DFT results

Pt5Al intermetallic in Cmmm / HSE06 hybrid DFT / computed band gap: 0.00 eV
MgO (magnesium oxide) in P63mc, (10-10)-oriented surface, 11.3 Å film / HSE03 / computed band gap: 3.12 eV; vs measured: bulk MgO (rocksalt, Fm-3m): band gap = 7.5 eV (direct)
HfNb2CN2(110) slab in I4mm, 11.1 Å film / HISS / computed band gap: 0.00 eV
Pt2Cu, (001) film, about 11 Å thick / HSE06 hybrid DFT / computed band gap: 0.00 eV
LiMgPtSb in F-43m / HSE06 hybrid DFT / computed band gap: 0.00 eV
Mg2SeTe(11-20) slab in R3m, 10.9 Å film / HSE06 hybrid DFT / computed band gap: 3.14 eV
InAlTe3 (indium aluminum telluride) in Cmc21 / GW (G₀W₀@PBE) / computed band gap: 1.11 eV
V2Mo5 in C2/m, (001) surface, 20.4 Å film / BEEF-vdW / computed band gap: 0.00 eV
LuNbO4 (lutetium niobate) in C2/m, (110)-oriented surface, 11.3 Å film / r2SCAN meta-GGA / computed band gap: 4.12 eV
VZn3Ga3 intermetallic in R-3m / r2SCAN meta-GGA / computed band gap: 0.00 eV
LaNi2Zn5 intermetallic in Immm, (010)-oriented surface, 10.8 Å film / mBEEF / computed band gap: 0.00 eV
KPbBi intermetallic in P63mc / HSE06 hybrid DFT / computed band gap: 0.38 eV
CaAu3Sn3 intermetallic in P21/m / rMS-RPBEl / computed band gap: 0.00 eV
Nb4Co4Ga2SbAs in I-4 / vdW-DF / computed band gap: 0.67 eV
LaPd2Au in Pmma, (001) surface, 20.5 Å film / HISS / computed band gap: 0.00 eV
Hf2Co2Zn intermetallic in Immm, (100)-oriented surface, 8.0 Å film / HSE06 hybrid DFT / computed band gap: 0.00 eV
MoRh2Co in I4/mmm / DFT (PBEsol) / computed band gap: 0.00 eV
Pb2CN2Br2 in C2/m / HSE06 hybrid DFT / computed band gap: 3.13 eV
MoOCl4 in I4 / HSE06 hybrid DFT / computed band gap: 2.21 eV
BiIn3S6 (bismuth indium sulfide) in P21/m / HSE06 hybrid DFT / computed band gap: 2.33 eV
Pd5S2 (palladium sulfide) in C2/c, (001)-oriented surface, 13.4 Å film / DFT (PBEsol) / computed band gap: 0.00 eV
BaPd8P2 (barium palladium phosphide) in C2/m, (001)-oriented surface, 7.5 Å film / HSE06 hybrid DFT / computed band gap: 0.00 eV
Li2TlICl2 in I-42m / DFT-LDA / computed band gap: 2.86 eV
Sc2Hf2N3 (scandium hafnium nitride) in C2/m / HISS / computed band gap: 0.00 eV